DFT results

K2Li4LuScSb4 (C2/m) | PBEsol | mean distance from Lu to its 12 nearest neighbours: 3.114 Å | mean distance from Sc to its 12 nearest neighbours: 3.091 Å